OH/H-terminated Si₀.₅Ge₀.₅(100) (OH on Si and H on Ge of each dimer, alternating sides along the row), N atom (bonded to 2 C and Hf, and to Si of the surface) of intact adsorbed Hf(NMe2)4, surface coverage 0.82 nm⁻² | PBEsol ΔSCF on r2SCAN+rVV10 geometries (remark: not checked against measurements; one random arrangement of the alloy; at best metastable, as a reacted form is lower) | N 1s XPS peak shift in binding energy, with N bonded to 2 C and one Hf in vapor-phase Hf(NMe2)4 set to zero: 0.44 eV
bare Cu(111), N atom (bonded to 2 C and Zr, and to Cu of the surface; one of 2 alike) of intact adsorbed Zr(NEtMe)4, coverage 0.67 per nm² | RPBE ΔSCF on r2SCAN+rVV10 geometries (remark: not checked against measurements) | core-level N 1s binding-energy shift (relative to N bonded to 2 C and Zr in gaseous Zr(NEtMe)4, after adding the adsorbate-free surface's work function): 0.10 eV
hydroxylated monoclinic ZrO2(001), with 7.5 bridging OH per nm², N atom (in C6H16HfN2; bonded to 2 C and Hf) of the adsorbed product of the step O-H* + O-Hf(NEtMe)3* → (O)2Hf(NEtMe)2* + HNEtMe (earlier: Hf(NEtMe)4 binds at O-H and loses NEtMe as HNEtMe), coverage 0.93 per nm² | r2SCAN ΔSCF on r2SCAN+rVV10 geometries (remark: not checked against measurements; the product may have lower forms) | binding-energy offset of the N 1s photoemission line from that of N bonded to one Hf and 2 C in Hf(NMeEt)4 gas: -0.18 eV | N 1s BE shift due to initial-state effects, relative to N coordinated by 2 C and Hf in gas-phase TEMAH: 0.59 eV | contribution of final-state effects to the N 1s XPS shift relative to nitrogen bonded to 2 C and Hf in gaseous tetrakis(ethylmethylamido)hafnium: -0.77 eV
amorphous Si₃N₄ surface with F and NH densities of 4.3 and 4.3 nm⁻², respectively, N atom (bonded to H and 2 C, and to Si of the surface; donating an H bond to N) of intact adsorbed HNMe2, surface coverage 0.86 nm⁻² | HSE06 ΔSCF on r2SCAN+rVV10 geometries (remark: not checked against measurements; one small patch, and a learned potential made the glass; the surface is metastable, as it has a lower form) | core-level N 1s binding-energy shift relative to N bonded to H and 2 C in gaseous HNMe2: 0.84 eV
SiO₂(101) (α-cristobalite, single SiOH: 4.9 nm⁻²), N atom (in C10H26HfN3; bonded to H, C and Hf; accepting an H bond from O) of the adsorbed product of the step O-Hf(NEt2)3* → O-Hf(NHEt)(NEt2)2* + CH2=CH2 (earlier: Hf(NEt2)4 binds at O-H and loses NEt2 as HNEt2), surface coverage 0.61 nm⁻² | r2SCAN ΔSCF on r2SCAN+rVV10 geometries (remark: not checked against measurements; the product may have lower forms) | N 1s BE shift from N bonded to 2 C and Hf in gas-phase TDEAH precursor: 0.54 eV | initial-state part of the N 1s shift (relative to N bonded to 2 C and Hf in gaseous Hf(NEt2)4): 0.74 eV
Si(001)–Si₃N₄ interface, N atom (bonded to 3 Si at 1.72 to 1.94 Å; 2.5 Å from the defect's centre; 0.8 Å into the amorphous Si3N4 from the interface) at interstitial H (charge -1; 1.0 Å into the Si from the interface) in a stack | HSE06 ΔSCF (remark: atoms' shifts narrowly missed their lab check; one small model of the interface) | XPS binding-energy shift of N 1s from the same atom's defect-free value: 0.83 eV
clean RuAl(110) surface, N atom (bonded to 2 H and C, and to Ru of the surface) of intact adsorbed EtNH2, surface coverage 1.00 nm⁻² | PBEsol ΔSCF on r2SCAN+rVV10 geometries (remark: not checked against measurements) | core-level N 1s binding-energy shift (relative to N bonded to 2 H and C in gaseous EtNH2, after adding the adsorbate-free surface's work function): -0.08 eV
OH-terminated GaN(0001) with H₂O replacing OH on one in four of the top Ga atoms, N atom (in C5H16NSi, which has no bond to the surface; bonded to H, 2 C and Si; donating an H bond to O) of reacted SiMe3(NMe2) (turned into C5H16NSi (with H from the slab, with no bond to the surface)), surface coverage 0.95 nm⁻² | HSE06 ΔSCF on r2SCAN+rVV10 geometries (remark: not checked against measurements; the slab has an unscreened polarization field; the surface is metastable, as it has a lower form; other products may be lower) | N 1s BE shift referenced to N attached to 2 C and one Si in TMSDMA vapor: 2.60 eV
hydroxylated cubic bixbyite In₂O₃(111) (3.4 bridging OH/nm²), N atom (in C6H18N3Sn; bonded to 2 C and Sn) of the adsorbed product of the step O-H* + Sn(NMe2)4 → O-Sn(NMe2)3* + HNMe2, surface coverage 0.56 nm⁻² | PBEsol ΔSCF on r2SCAN+rVV10 geometries (remark: not checked against measurements; the product may have lower forms) | N 1s binding energy shift with respect to N bound to 2 C and one Sn in gas-phase TDMASn: -0.50 eV
OH-terminated anatase TiO₂(001) (4.7 terminal OH nm⁻²), N atom (in C8H26N4Zr; bonded to H, 2 C and Zr; donating an H bond to O; one of 2 alike) of reacted Zr(NMe2)4 (turned into C8H26N4Zr (with H2 from the slab, on O)), surface coverage 0.78 nm⁻² | PBEsol ΔSCF on r2SCAN+rVV10 geometries (remark: not checked against measurements; the real surface's full reconstruction is left out; other products may be lower) | N 1s binding energy shift with respect to N bound to 2 C and one Zr in gas-phase TDMAZr: 2.00 eV
adsorbate-free (111) surface of CoSi₂ with Si/Co/Si as its top three atomic layers, N atom (bonded to 2 C and Al, and to Si of the surface; one of 2 alike) of intact adsorbed Al(NMe2)3, surface coverage 0.91 nm⁻² | PBEsol ΔSCF on r2SCAN+rVV10 geometries (remark: not checked against measurements) | core-level N 1s binding-energy shift (relative to N bonded to 2 C and Al in gaseous Al(NMe2)3, after adding the adsorbate-free surface's work function): 0.74 eV
a-HfO₂ (6.7 OH/nm²), N atom (in C6H16HfN2; bonded to 2 C and Hf; one of 2 alike) of the adsorbed product of the step O-H* + O-Hf(NEtMe)3* → (O)2Hf(NEtMe)2* + HNEtMe (earlier: Hf(NEtMe)4 binds at O-H and loses NEtMe as HNEtMe), surface coverage 0.84 nm⁻² | PBEsol ΔSCF on r2SCAN+rVV10 geometries (remark: not checked against measurements; one small patch, and a learned potential made the glass; the product may have lower forms) | binding-energy offset of the N 1s photoemission line from that of N bonded to one Hf and 2 C in Hf(NMeEt)4 gas: -0.97 eV